DFT results

a free-standing (110) film of 16 cation layers cut from monoclinic (P21/c) ZrO2 (bare) was studied in one-shot HSE06 on r2SCAN+rVV10 orbitals and geometries (remark: not checked against measurements), where its surface energy (mean of both faces) equals 1.4 J/m2 and its energy relative to the bulk monoclinic (P21/c) phase equals 206.5 meV per cation. Within r2SCAN on r2SCAN+rVV10 geometries, a free-standing (-111) film of 3 cation layers cut from monoclinic (P21/c) Hf0.5Zr0.5O2 (Hf and Zr in alternate planes, bare) (remark: not checked against measurements) is found to have a surface energy (mean of both faces) of 1.2 J/m2, an energy relative to the bulk monoclinic (P21/c) phase of 548.4 meV per cation and a magnitude of the difference between its faces' vacuum levels of 0.01 eV. a t-HfO₂ (001) slab in vacuum (P42/nmc, 6 cation layers) (indexed on a 3.6 × 3.6 × 5.2 Å cell, at +1.5% biaxial strain, bare) was studied in PBEsol on r2SCAN+rVV10 geometries (remark: not checked against measurements; it may have no barrier to the lower form; only metastable), where its surface energy (mean of both faces, relative to the equally strained crystal) equals 1.3 J/m2, its energy relative to the bulk monoclinic (P21/c) phase without strain equals 529.4 meV per cation and its magnitude of the difference between its faces' vacuum levels equals 0.00 eV.